First-principles data

Q: What does rev-vdW-DF2 give for CH₃CH₂I(ads) → CH₃CHI(ads) + H(ads) on Ir(111) at an I precoverage of 4.8 nm⁻² (A = 1.03 nm²) (remark: this method missed its lab check on clean surfaces' barriers)?
A: The activation barrier from the adsorbed reactant is 0.98 eV, the energy of the transition state relative to the gas-phase reactant is 0.39 eV and the energy of the transition state less that on the clean surface, both relative to the gas is 0.76 eV.

Q: What does LAK on r²SCAN geometries give for an O atom (bonded to 3 In and 1 Ga; to 3 In without the defect; 3.28 Å from the defect) at an O vacancy holding two H (charge +2; as one H on metal and a hydroxyl; the missing O was bonded to 1 In and 2 Ga; nearest metals Ga at 1.8 Å, Ga at 2.0 Å, In at 2.6 Å, In at 3.3 Å and In at 3.3 Å) in amorphous oxide of In and Ga in the atomic ratio 2:1 (remark: such values missed their lab check; a learned potential made the glass; includes a lasting rearrangement of the glass)?
A: The quadrupole coupling C_Q of ¹⁷O is 3.00 MHz.

Q: What does r²SCAN ΔSCF on r²SCAN+rVV10 geometries give for a C atom (bonded to 2 F and C, and to W of the surface; one of 2 alike) of intact adsorbed hexafluorobutadiene on clean (110) surface of tungsten (at a coverage of 0.88/nm²) (remark: not checked against measurements; at best metastable, as a reacted form is lower)?
A: The core-level C 1s binding-energy shift (relative to C bonded to 2 F and C in gaseous C4F6, after adding the adsorbate-free surface's work function) is -3.75 eV, the initial-state part of the C 1s shift (relative to C bonded to 2 F and C in gaseous C4F6, after adding the adsorbate-free surface's work function) is -0.86 eV and the final-state (screening) part of the C 1s shift (relative to C bonded to 2 F and C in gaseous C4F6, after adding the adsorbate-free surface's work function) is -2.89 eV.

Q: What does r²SCAN+rVV10 give for wurtzite GaN with 25% Zn and 25% Ge on the cation sublattice (zero external stress, random alloy modelled by one Ga₂₄Zn₁₂Ge₁₂N₄₈ SQS, no domain walls) (remark: not checked against measurements)?
A: The piezoelectric constant e33 is 0.70 C/m², the piezoelectric constant e31 is -0.39 C/m², the piezoelectric constant e15 is -0.29 C/m² and the piezoelectric constant e31,f of a clamped film is -0.57 C/m².

Q: What does PBEsol give for the band of the Si-O stretch of OH bonded to Si (mixed with the bend of OH bonded to Si; motion of the slab's own bonds; the lower in wavenumber of 2 such; 3 modes per cell) at the reacting site before the step O-HfCl3* + glycol → O-HfCl2(OCH2CH2OH)* + HCl (earlier: HfCl4 binds at O-H and loses Cl as HCl) on α-cristobalite SiO₂(101) with a single-silanol density of 4.9 nm⁻² (simulation cell of 1.6 nm²) (remark: not checked against measurements)?
A: The infrared intensity (per cell, field normal to the surface) is 170 km/mol.

Task: estimate the r²SCAN result for an added Sb atom in tetragonal MoSi₂ (space group I4/mmm) (on a Si site, having kicked out the Si atom).
Answer: magnetic moment of Sb 0 μB, relaxation volume 28.6 Å³, shortest Sb-Mo distance 2.69 Å and shortest Sb-Si distance 2.74 Å

Q: What does optB88-vdW//rev-vdW-DF2 give for the reaction Ni(iPr-amd)2* → Ni(CH3CH(CH3)NC(CH2)NCH(CH3)CH3)(iPr-amd)* + H* on Ni/Si-terminated NiSi(111) precovered with 3.9 CH3 per nm² (1.54 nm² cell, iPr-amd: N,N'-diisopropylacetamidinate) (remark: the same calculation in rev-vdW-DF2 missed its lab check on clean surfaces' barriers; the surface itself rearranges; the layer rearranges into a higher form than its reference, and a lower one may exist; the clean surface was searched harder than the layer; it binds differently on the clean surface)?
A: The energy of the transition state less that on the clean surface, both relative to the gas is 2.70 eV.

Q: What does HSE06 give for substitutional aluminum on the silicon site adjacent to substitutional scandium on the silicon site in 4H-SiC (space group P6₃mc) (4H polytype, charge -1, spin 1/2, on the hexagonal site of Si and the quasi-cubic site of Si, about Cs symmetry, nucleus: Sc with 4 C at 2.09 to 2.17 Å, part of the defect, 2.14 Å from the atom with the most spin) (remark: transition-metal guests' couplings missed their lab check)?
A: The isotropic ⁴⁵Sc hyperfine coupling a is 81.5 MHz and the axial ⁴⁵Sc hyperfine coupling b (A∥ = a + 2b) is 32.9 MHz.